Calculated properties

[r2SCAN+rVV10] CsRbW₃Tc₃Sb₃Se₃ [P2₁/m]: volume per atom = 26.3 A^3/atom